First-principles data

Task: estimate the r2SCAN result for AsLa3O7 [C2/m].
Answer: electron effective mass 0.68 electron masses

Task: estimate the r2SCAN result for NpP4S12 [I4_1/a].
Answer: electron effective mass 45.00 electron masses

Task: estimate the r2SCAN result for CCaK2O8Si2 [P6_322].
Answer: electron effective mass 0.57 electron masses

Task: estimate the r2SCAN result for AlCaGdO4 [I4mm].
Answer: electron effective mass 0.90 electron masses

Task: estimate the r2SCAN+rVV10 result for C9H8N4 [P2_1].
Answer: electron effective mass 11.00 electron masses

Q: What does r2SCAN+rVV10 give for F4MgSn [C2]?
A: The electron effective mass is 1.30 electron masses.

Task: estimate the r2SCAN+rVV10 result for C5HBrClN3S [P2_1/c].
Answer: electron effective mass 7.10 electron masses

Q: What does r2SCAN+U give for F3Fe4O5 [P1]?
A: The electron effective mass is 1.80 electron masses.

Task: estimate the r2SCAN+rVV10 result for LiNaNpSe3 [P2_1/m].
Answer: electron effective mass 12.00 electron masses

Task: estimate the r2SCAN result for Ca2O6RhSb [P2_1/c].
Answer: electron effective mass 1.80 electron masses

Q: What does r2SCAN+rVV10 give for I3OsPr3 [P2_1/m]?
A: The electron effective mass is 1.20 electron masses.

Q: What does r2SCAN give for CrS4TiV [Cm]?
A: The electron effective mass is 2.30 electron masses.

Task: estimate the r2SCAN+U result for As2MgMnO7 [P2_1/c].
Answer: electron effective mass 0.42 electron masses

Task: estimate the r2SCAN+rVV10 result for Cs3Cu2P2Rb [Pm].
Answer: electron effective mass 0.40 electron masses

Task: estimate the r2SCAN result for Li6O6Te [R-3].
Answer: electron effective mass 0.61 electron masses

Q: What does r2SCAN+rVV10 give for BTe [R-3m]?
A: The electron effective mass is 0.31 electron masses.

Q: What does r2SCAN+U give for CoCrCuO4 [P4_122]?
A: The electron effective mass is 4.50 electron masses.

Task: estimate the r2SCAN result for O6PdSrW [P312].
Answer: electron effective mass 3.20 electron masses

Q: What does r2SCAN+rVV10 give for NaLiGa2Se4 [I-4]?
A: The electron effective mass is 0.28 electron masses.

Q: What does r2SCAN+U+rVV10 give for MgV6O5F19 [P1]?
A: The electron effective mass is 15.00 electron masses.

Q: What does r2SCAN+U give for CoF8Na5 [Cmmm]?
A: The electron effective mass is 47.00 electron masses.

Task: estimate the r2SCAN+rVV10 result for Cl6LiScTl2 [Fm-3m].
Answer: electron effective mass 3.60 electron masses

Task: estimate the r2SCAN+rVV10 result for AlAs2NaRb2 [Ibam].
Answer: electron effective mass 0.18 electron masses

Q: What does r2SCAN+rVV10 give for C8H9BrN2O4 [P-1]?
A: The electron effective mass is 18.00 electron masses.

Q: What does r2SCAN+rVV10 give for Cl5FNbRb2 [I4mm]?
A: The electron effective mass is 3.20 electron masses.

Task: estimate the r2SCAN+rVV10 result for Bi3AsS3 [P21/m].
Answer: electron effective mass 0.17 electron masses

Q: What does r2SCAN+rVV10 give for LiPaRbS3 [Cmcm]?
A: The electron effective mass is 7.70 electron masses.

Q: What does r2SCAN+rVV10 give for Rb3K2TlCl6 [C2/m]?
A: The electron effective mass is 0.85 electron masses.

Q: What does r2SCAN+rVV10 give for AuClHRb3 [P2_1/m]?
A: The electron effective mass is 0.65 electron masses.

Q: What does r2SCAN+rVV10 give for gratonite (As4Pb9S15)?
A: The electron effective mass is 1.20 electron masses.

Q: What does r2SCAN+rVV10 give for GaPSe3Te [P1]?
A: The electron effective mass is 0.61 electron masses.

Task: estimate the r2SCAN result for Cs2AuF6 [I4/mmm].
Answer: electron effective mass 8.70 electron masses